Calculated properties

crystal; system; method; remark; min. Co-H bond distance [Å]; maximum Co–H bond length [Å]; lower end of the Co–Co bond-length range [Å]; upper end of the Co–Co bond-length range [Å]
bare Co(0001); "surface Co atom (bonded to 2 H and 9 Co; 0.1 Å above the adsorbate-free surface's top heavy atom) beside reacted CoCp2 (split into C10H8Co (on Co) and 2 × H (on Co)), coverage 1.19 per nm²"; r2SCAN+rVV10; other products may be lower; 1.73; 1.75; 2.45; 2.47